First-principles data

Ba₃Zn₄Ga₂ (C2/m), neutral Ga vacancy defect, periodic cell with 27 atoms by DFT-PBEsol => electronic DOS in a window of about ±0.4 eV centered on the Fermi energy 0.858 states/eV per atom
Ti3PtSi4 (Pm), Ta substituting for Ti (site 3 of 3), 1 in 12 by DFT-r2SCAN => electronic DOS in a window of about ±0.4 eV centered on the Fermi energy 0.552 states/eV per atom
Ti₃CAsN (P3̄m1), neutral C vacancy defect, periodic cell with 48 atoms by DFT-HSE06 => electronic DOS in a window of about ±0.4 eV centered on the Fermi energy 0.313 states/eV per atom
ZrIr₂Ni (P4/mmm) by DFT-r2SCAN => electronic DOS in a window of about ±0.4 eV centered on the Fermi energy 0.740 states/eV per atom
WRh3 (P63/mmc), Ti substituting for W, 1 in 6 by r²SCAN+rVV10 => electronic DOS in a window of about ±0.4 eV centered on the Fermi energy 0.639 states/eV per atom
Hf6NbC7 (R-3m), neutral N interstitial, 42-atom cell by TM => electronic DOS in a window of about ±0.4 eV centered on the Fermi energy 0.231 states/eV per atom
Si₅C (P2/m) by HSEsol => electronic DOS in a window of about ±0.4 eV centered on the Fermi energy 0.055 states/eV per atom
ScNb₂Al (P4/mmm), Mg dopant on a Sc site, 1 of 8 replaced by DFT-HSE06 => electronic DOS in a window of about ±0.4 eV centered on the Fermi energy 0.606 states/eV per atom
Sc2Ir3Rh3B4 (P2/m), Au substituting for Rh (site 1 of 3), 1 in 6 by BEEF-vdW => electronic DOS in a window of about ±0.4 eV centered on the Fermi energy 0.403 states/eV per atom
HfTiGe (I4/mmm), neutral B in an interstitial position, periodic cell with 30 atoms by DFT-HSE06 => electronic DOS in a window of about ±0.4 eV centered on the Fermi energy 0.522 states/eV per atom
BaPd₅ (P6/mmm), Cu dopant on a Pd site (8-fold site), 1 of 30 replaced by HSE12 => electronic DOS in a window of about ±0.4 eV centered on the Fermi energy 0.498 states/eV per atom
Ca₄SnP (P4/mmm), neutral Ca-on-Sn antisite, periodic cell with 24 atoms by r²SCAN+SOC => electronic DOS in a window of about ±0.4 eV centered on the Fermi energy 0.542 states/eV per atom
trirutile iron(III) tellurate, N dopant on an O site (site 2 of 2), 4.17% N substitution by DFT-r2SCAN => electronic DOS in a window of about ±0.4 eV centered on the Fermi energy 0.097 states/eV per atom, electron spin polarization in an energy window around EF 14.74 %, net spin magnetic moment per cell 39 μ_B, maximum local spin moment 4.169 μ_B
Os₃Pd₄ (C2/m) by DFT-r2SCAN => electronic DOS in a window of about ±0.4 eV centered on the Fermi energy 0.953 states/eV per atom
Ti₂Cl₃I₃ (Amm2) by rVV10 (remark: doubtful: the moment doesn't fit the electron count, so bands are partly filled on this k-mesh) => electronic DOS in a window of about ±0.4 eV centered on the Fermi energy 0.890 states/eV per atom, electron spin polarization in an energy window around EF 11.57 %, maximum local spin moment 0.088 μ_B
YSc₂Al (P4mm), Pb dopant on an Al site, 1 of 8 replaced by HSE03 => electronic DOS in a window of about ±0.4 eV centered on the Fermi energy 1.012 states/eV per atom
ZrIrIn₅ (P4/mmm) by vdW-DF-C09 => electronic DOS in a window of about ±0.4 eV centered on the Fermi energy 0.442 states/eV per atom
Ti8MoSi3C3 (Cm), middle pair by DFT-PBEsol => electronic DOS in a window of about ±0.4 eV centered on the Fermi energy 0.541 states/eV per atom
MnAu₂Al (P6₃/mmc), neutral O in an interstitial position, periodic cell with 32 atoms by DFT-PBEsol => electronic DOS in a window of about ±0.4 eV centered on the Fermi energy 0.344 states/eV per atom, electron spin polarization in an energy window around EF -7.05 %, maximum local spin moment 4.058 μ_B
TiNbWAl (F4̄3m), neutral W-on-Nb antisite, periodic cell with 32 atoms by DFT (LDA) => electronic DOS in a window of about ±0.4 eV centered on the Fermi energy 0.796 states/eV per atom
Ni₃In (Pm3̄m) by DFT-r2SCAN => electronic DOS in a window of about ±0.4 eV centered on the Fermi energy 0.766 states/eV per atom, electron spin polarization in an energy window around EF -49.91 %, maximum local spin moment 0.326 μ_B
Ba₂InGa₃ (Fmmm), neutral In-on-Ga antisite (site 1 of 2), periodic cell with 24 atoms by r²SCAN+D3(BJ) => electronic DOS in a window of about ±0.4 eV centered on the Fermi energy 0.546 states/eV per atom
Mg2Al3B10 (P6/mmm) by DFT (LDA) => electronic DOS in a window of about ±0.4 eV centered on the Fermi energy 0.104 states/eV per atom
HfPdSn (P6₃mc) by HSE12 => electronic DOS in a window of about ±0.4 eV centered on the Fermi energy 0.160 states/eV per atom